| Formula | Space group | Method | Atomic volume [Å³/atom] |
|---|---|---|---|
| SrTa3Au | Pmma, orthorhombic | r2SCAN meta-GGA | 23.0 |